| crystal | space group | case | functional | remark | result |
|---|---|---|---|---|---|
| wurtzite AlN | - | Ge–O defect pair (Ge_Al–O_N), charge +1, spin 1/2, about Cs symmetry, nucleus: Al with 4 N at 1.87 to 1.90 Å, 3.09 Å from the atom with the most spin, mean of 2 alike | HSE06 | this charge is never the stable one; the sign means little, as η is near 1 | e²qQ/h of ²⁷Al -3.05 MHz; EFG asymmetry parameter η 0.99 |
| α-Al2O3 | R-3c | Hf–Zr defect pair (Hf_Al–Zr_Al), charge +1, spin 1/2, about C3 symmetry, nucleus: Al with 6 O at 1.81 to 2.01 Å, 3.65 Å from the atom with the most spin, mean of 3 alike | HSE06 | - | e²qQ/h of ²⁷Al 2.62 MHz; EFG asymmetry parameter η 0.58; local spin population from Voronoi analysis 0.001 electrons; d-projected spin magnetization within the atom's PAW sphere 0.001 electrons |